Computed values

At the r2SCAN level, a Se atom occupying a P lattice site (Se_P) (site 4 of 6) in GaAl2P3 [Pm] (on 1 of 12 sublattice sites) shows a substitutional energy of 0.8 eV.